DFT results

Formula; Symmetry; Theory; Result
Ce2Cl3N; Ibam, #72; r2SCAN+U; "Vzz at the N nucleus -0.60 ×10²¹ V/m²; quadrupole asymmetry parameter for nitrogen 0.23; abs(CQ) for N 0.298 MHz; maximum nitrogen nuclear quadrupole resonance (NQR) frequency 0.241 MHz"
Cd4F10Li; C2/m, #12; r²SCAN; "Vzz at the Li nucleus -0.149 ×10²¹ V/m²; quadrupole asymmetry parameter for lithium 0.84; abs(CQ) for Li 0.144 MHz; maximum lithium nuclear quadrupole resonance (NQR) frequency 0.080 MHz"
Cs2Li2Te4U; C2/m, #12; r2SCAN+rVV10; "Vzz at the Cs nucleus -4.67 ×10²¹ V/m²; quadrupole asymmetry parameter for cesium 0.10; abs(CQ) for Cs 0.387 MHz; maximum cesium nuclear quadrupole resonance (NQR) frequency 0.083 MHz; Vzz at the Li nucleus -0.035 ×10²¹ V/m²; quadrupole asymmetry parameter for lithium 0.51"
Br4HgIIn; C2/m, #12; r2SCAN+rVV10; "Vzz at the In nucleus -13.5 ×10²¹ V/m²; quadrupole asymmetry parameter for indium 0.64; abs(CQ) for In 252 MHz; maximum indium nuclear quadrupole resonance (NQR) frequency 40.6 MHz; Vzz at the I nucleus 60.3 ×10²¹ V/m²; quadrupole asymmetry parameter for iodine 0.88"
Te5Y6Zn; C2/m, #12; r2SCAN+rVV10; "Vzz at the Zn nucleus 0.50 ×10²¹ V/m²; quadrupole asymmetry parameter for zinc 0.76; abs(CQ) for Zn 1.48 MHz; maximum zinc nuclear quadrupole resonance (NQR) frequency 0.408 MHz"
IrNbRhZn; I-4m2, #119; r²SCAN; "Vzz at the Nb nucleus -1.17 ×10²¹ V/m²; quadrupole asymmetry parameter for niobium 0.00; abs(CQ) for Nb 9.07 MHz; maximum niobium nuclear quadrupole resonance (NQR) frequency 1.51 MHz; Vzz at the Rh nucleus 3.06 ×10²¹ V/m²; quadrupole asymmetry parameter for rhodium 0.00"
Ca3Fe4Si4; I-43m, #217; r²SCAN; "Vzz at the Ca nucleus -5.45 ×10²¹ V/m²; quadrupole asymmetry parameter for calcium 0.00; abs(CQ) for Ca 5.38 MHz; maximum calcium nuclear quadrupole resonance (NQR) frequency 1.15 MHz; Vzz at the Fe nucleus -4.69 ×10²¹ V/m²; quadrupole asymmetry parameter for iron 0.00"
AcI6InNa2; R3, #146; r2SCAN+rVV10; "Vzz at the In nucleus 1.48 ×10²¹ V/m²; quadrupole asymmetry parameter for indium 0.00; abs(CQ) for In 27.6 MHz; maximum indium nuclear quadrupole resonance (NQR) frequency 4.60 MHz; Vzz at the Ac nucleus 2.15 ×10²¹ V/m²; quadrupole asymmetry parameter for actinium 0.00"
tetragonal AgTe2Tm; -; r2SCAN+rVV10; "Vzz at the Ag nucleus 4.48 ×10²¹ V/m²; quadrupole asymmetry parameter for silver 0.00; Vzz at the Te nucleus 11.2 ×10²¹ V/m²; quadrupole asymmetry parameter for tellurium 0.93"
Ag3Cl7Mn; Cm, #8; r2SCAN+U+rVV10; "Vzz at the Mn nucleus -0.64 ×10²¹ V/m²; quadrupole asymmetry parameter for manganese 0.68; abs(CQ) for Mn 5.12 MHz; maximum manganese nuclear quadrupole resonance (NQR) frequency 1.43 MHz"
H6SiSr; R-3m, #166; r²SCAN; "Vzz at the Sr nucleus -0.52 ×10²¹ V/m²; quadrupole asymmetry parameter for strontium 0.00; abs(CQ) for Sr 3.83 MHz; maximum strontium nuclear quadrupole resonance (NQR) frequency 0.639 MHz; Vzz at the Si nucleus -0.89 ×10²¹ V/m²; quadrupole asymmetry parameter for silicon 0.00"
RuSeTe; P2_1/c, #14; r²SCAN; "Vzz at the Se nucleus 22.4 ×10²¹ V/m²; quadrupole asymmetry parameter for selenium 0.36"